Q: What does a collision-limit estimate on ωB97M(2)//PBE0-D3(BJ) with Lindemann falloff give for the gas-phase reaction (CH3)3CNH2 → CH3C(CH3)NH2 + CH3 (remark: not checked against measurements)?
A: The log10 of the upper-bound rate coefficient in s⁻¹ (300 °C, 100 Pa N$_2$ buffer gas) is -12.3.

Task: estimate the ωB97M-V//r²SCAN+rVV10 result for the reaction O-SiMe3* + ZrCp(NMe2)3 → O-Zr(C5H5)(NMe2)2* + SiMe3(NMe2) (inhibitor's displacement; following O-H* + SiMe3(NMe2) → O-SiMe3* + HNMe2; the grafted Si is bonded to one O of the surface) on α-cristobalite SiO2(101) with 4.9 single silanols per nm² (1.63 nm² cell) (remark: not checked against measurements; includes a rearrangement after desorption).
Answer: energy of desorption of the gaseous product -0.74 eV

Q: What does r2SCAN give for a Zn atom (bonded to 4 O; 3.02 Å from the defect) at interstitial H (charge -1; as H on metal; nearest metals In at 1.8 Å, Zn at 1.8 Å, Ga at 2.8 Å, In at 2.9 Å and Zn at 3.0 Å) in amorphous In-Ga-Zn oxide (In:Ga:Zn = 4:2:3) (remark: such values missed their lab check; a learned potential made the glass; usually not the lowest form at this charge)?
A: The nuclear quadrupole coupling constant C_Q of ⁶⁷Zn is 33.0 MHz and the η (EFG) is 0.58.

Q: What does B3LYP-D4/C-PCM give for the second transition state in the aqueous cleavage of the Si-Si bond of SiH(OSiH3)(SiH3)-SiH3 (a cluster model of silicon's native oxide) by HF (3 further explicit waters, etchant at 1 mol/L, associative path; at this point: Si-Si breaks and 2 H transfers)?
A: The Si–Si distance to the leaving group is 3.349 angstrom and the imaginary frequency magnitude is 528 cm⁻¹.

Q: What does one-shot HSE06 on r²SCAN+rVV10 orbitals and geometries give for a free-standing (011) film of 8 cation layers cut from polar orthorhombic (Pca21) HfO2 (polar axis c, with 2 H2O taken up on each face and 1 × (H⁺ taken off on the positive face and H⁺ added on the negative face) per 37 Å² cell) (remark: not checked against measurements; sensitive to the arrangement of H; the k-mesh can miss a band edge)?
A: The ionization energy I at the face with positive polarization charge is 7.98 eV, the ionization potential (IP) of the negative polar face is 6.60 eV, the electron affinity of the positive polar surface is 2.15 eV, the electron affinity E$_{vac}$ − E$_C$ on the side with negative bound polarization charge is 0.77 eV and the calculated E$_{gap}$ (counting any surface states) is 5.83 eV.

Task: estimate the PBEsol on HSE06 geometries result for a vacancy of O next to interstitial H in Si2N2O [Cmc21] (charge -2, spin 1/2, about C1 symmetry, nucleus: Si with 1 H at 1.56 Å, 3 N at 1.89 to 2.03 Å and 1 Si at 2.29 Å, with the most spin) (remark: the isotropic part lacks core polarization).
Answer: Fermi-contact hyperfine coupling a for silicon-29 -75.1 MHz and A$_{dip}$(²⁹Si) (A∥ = A$_{iso}$ + 2A_dip) -24.1 MHz

Task: estimate the ωB97M-V//ωB97X-D3(BJ) result for the gas-phase dissociation GeH2(PMe3)⁺ → GeH2⁺ (as loosely held pieces) + PMe3 (remark: not checked against measurements).
Answer: dissociation energy at 0 K 3.28 eV

Task: estimate the HSE06 result for interstitial H next to interstitial H in wurtzite AlN [P63mc] (in its lowest form at each charge) (remark: the pair may not be bound; not checked against measurements).
Answer: lowest principal elastic dipole moment at charge +2 and E$_F$ = E$_v$ (positive sign: defect expands the lattice) 3.8 eV, middle principal elastic dipole moment at charge +2, Fermi level at VBM (sign convention: positive expands the crystal) 6.8 eV and P$_1$ in the +2 charge state for E$_F$ = E$_v$ (elastic dipole principal values ordered P$_1$ ≥ P$_2$ ≥ P$_3$, positive for dilatation of the crystal) 23.2 eV

Task: estimate the r2SCAN result for an O atom (bonded to 3 Ga; 2.77 Å from the defect) at interstitial H (charge -1; as H on metal; nearest metals Ga at 1.5 Å, Ga at 3.0 Å, Ga at 3.1 Å, Ga at 3.1 Å and Ga at 3.2 Å) in a-Ga$_2$O$_3$ (remark: not checked against measurements; a learned potential made the glass; usually not the lowest form at this charge; without the cell's charged background, about 0.2 eV higher per unit of positive charge; with the core hole its sign may differ).
Answer: initial-state O 1s binding energy relative to the average for oxygen in the defect-free film 0.21 eV and initial-state O 1s core-level binding energy shift relative to the same atom in the defect-free structure -0.11 eV

Q: What does r2SCAN give for an In atom (bonded to 5 O; 3.15 Å from the defect) at interstitial H (charge -1; as H on metal; nearest metals Zn at 1.8 Å, In at 1.9 Å, Ga at 2.9 Å, Zn at 3.1 Å and In at 3.1 Å) in amorphous phase of In-Ga-Zn-O with 3:2:1 cation stoichiometry (remark: such values missed their lab check, which had only other elements; a learned potential made the glass; usually not the lowest form at this charge)?
A: The quadrupole coupling constant C_Q of ¹¹⁵In is 207 MHz and the η (EFG) is 0.13.

Task: estimate the one-shot HSE06 on r²SCAN+rVV10 orbitals and geometries result for an antipolar Pbca Hf$_{0.5}$Zr$_{0.5}$O$_2$ (100) slab in vacuum (6 cation layers) (Miller indices referred to a 10.0 × 5.2 × 5.1 Å cell, alternating Hf and Zr planes, 1 O replaced by NH per 27 Å² cell on each surface) (remark: not checked against measurements; sensitive to the arrangement of H; the k-mesh can miss a band edge).
Answer: ionisation energy I (mean of top and bottom faces) 6.30 eV, E$_{ea}$ averaged over the two sides 2.17 eV and calculated E$_{gap}$ (counting any surface states) 4.14 eV

Task: estimate the r²SCAN+rVV10 result for polar orthorhombic (Pca21) HfO$_2$ with Nb on 6.25% of the cation sites and N on 3.12% of the anion sites (zero stress, one Hf$_{30}$Nb$_2$O$_{62}$N$_2$ SQS supercell, coherent switching path through the t-phase) (remark: not checked against measurements; the tetragonal structure is distorted).
Answer: polarization reversal barrier 76.3 meV per formula unit, relative energy of the reversed state (initial state = 0, dopants not redistributed) -2.2 meV per formula unit and spontaneous polarisation along c, taken as half the switched charge 53.6 μC/cm²